First-principles data

ordered Ba0.5Sr0.5Ru2GeAs0.5P0.5 (Amm2)
functional: r2SCAN meta-GGA
avg. distance from Ba to its 22 NNs: 3.637 Å